Simulation summary

second transition state in the aqueous cleavage of the Ge-F bond of Ge(OH)3-F by HF2⁻, 3 further explicit waters, etchant at 1 mol/L, associative path; at this point: Ge-F breaks and H transfer by ωB97M-V/SMD//B3LYP-D4 => WBI of the Ge–F bond to the leaving group 0.13, charge of the central Ge in Knizia's intrinsic atomic orbital scheme 1.80 e, IAO charge on the leaving F -0.60 e